Computed values

Q: What does PBEsol on HSE06 geometries give for a Cr_{Al} center in alpha-Al₂O₃ (charge +2, spin 1/2, about C1 symmetry, nucleus: Al with 6 O at 1.82 to 2.05 Å, 2.84 Å from the atom with the most spin) (remark: the isotropic part lacks core polarization)?
A: The isotropic hyperfine parameter a for ²⁷Al is 20.1 MHz and the axial part b of the aluminum-27 hyperfine interaction (A∥ = A_iso + 2b) is 1.75 MHz.